Computed values

| Compound | Symmetry | Method | Atomic volume [Å3/atom] |
|---|---|---|---|
| F$_{6}$Li$_{2}$Ru | No. 136 | r2SCAN+rVV10 | 10.5 |
| B$_{2}$PRu$_{5}$ | No. 140 | r2SCAN meta-GGA | 11.3 |
| Ra2LaBiO6 | P4/mnc | r2SCAN meta-GGA | 17.6 |
| Ta$_{5}$V$_{16}$Zr$_{3}$ | No. 156 | r2SCAN meta-GGA | 15.4 |